Computed values

Formula & Symmetry & Case & Functional & E$_{strain}$ [meV per atom] & Direction-averaged in-plane stress σ$_{ip}$ (positive for tension) [GPa] \\
\hline
BaLaMn2Sb4 & I4mm & +1.2% biaxial strain in the (110) plane & SevenNet-0 (machine-learned potential) & 1.639 & 0.750 \\